Calculated properties

## a-InGaZnO4 at a low density of 5.24 g/cm³, Ga atom (with a share of the trapped electrons; neighbours O at 1.90, 1.91 and 2.06 Å; nearest metal Zn at 2.42 Å; 3.3 Å from the defect) at interstitial H (charge -1; as a hydroxyl; nearest metals Ga at 2.5 Å, Ga at 2.7 Å, In at 2.7 Å, Ga at 3.3 Å and Zn at 3.3 Å)
HSE06 on r2SCAN geometries results
remark: such values missed their lab check; a learned potential made the glass; metals trap two of the electrons, and in HSE06 such forms are almost never as stable as charge +1; includes a lasting rearrangement of the glass
⁷¹Ga quadrupole coupling constant (C_Q): -36.4 MHz
ηQ: 0.51